{"compound": "manganese zinc zirconium oxide MnZnZrO4", "space_group": "P4_322, tetragonal", "method": "PBE+U", "net magnetization [μB/atom]": 0.00}
{"compound": "intermetallic MnFe2Pd4Ni5", "space_group": "Pmm2, orthorhombic", "method": "GGA-PBEsol", "net magnetization [μB/atom]": 1.17}
{"compound": "perovskite RbMnF3", "space_group": "Pm-3m", "method": "BLYP+U", "net magnetization [μB/atom]": 0.00}
{"compound": "double perovskite MgGd2TiO6", "method": "PBE+U", "net magnetization [μB/atom]": 1.40}
{"compound": "CaCo2Si4O12", "space_group": "C2, monoclinic", "method": "LDA", "net magnetization [μB/atom]": 0.21}
{"compound": "MnFeCo3Ni3", "space_group": "P-4m2", "system": "-3% biaxial strain in the (001) plane, other dimensions held", "method": "GGA-PBEsol", "net magnetization [μB/atom]": 1.25}
{"compound": "potassium molybdenum iodide K3MoI6", "space_group": "Fm-3m, cubic", "method": "GGA-PBEsol", "net magnetization [μB/atom]": 0.30}
{"compound": "sodium manganese chloride Na2MnCl4", "space_group": "Pbam, orthorhombic", "system": "ε_[001] = -1.5%, uniaxial", "method": "GGA-PBE", "net magnetization [μB/atom]": 0.71}
{"compound": "intermetallic Gd3RuAu5", "space_group": "R-3, rhombohedral", "method": "PBE+U", "net magnetization [μB/atom]": 2.37}
{"compound": "intermetallic ScMnCo", "space_group": "Amm2, orthorhombic", "system": "biaxially strained by +1% in the (100) plane", "method": "r2SCAN+rVV10", "net magnetization [μB/atom]": 1.07}
{"compound": "rubidium copper vanadium nitride RbCuVN2", "space_group": "P-4m2, tetragonal", "method": "GGA-PBEsol", "net magnetization [μB/atom]": 0.18}
{"compound": "YCrO3 (yttrium chromite)", "space_group": "Pnma, orthorhombic", "system": "sheared by +3.6% between the [100] and [001] axes", "method": "mBJ", "remark": "not the ground state", "net magnetization [μB/atom]": 0.60}